First-principles data

r2SCAN gives Pd7Ga3 (space group C2/m) an atomic volume of 14.7 A^3/atom. r2SCAN, for the best-conducting or the mean polarisation predicts that KBi (space group P4/mmm, no. 123) (remark: above a zero of ε1 at 0.88 eV that is too damped to count) has a lowest plasmon resonance energy (max-conductivity or avg. polarization) of 3.70 eV. HSE06 predicts that Sc2SeS2 (space group C2/m) has a formation energy of -2.08 eV per atom. PBE predicts that YbAg3 (space group Pmmn, no. 59) has a calculated electronic band gap of 0.00 eV.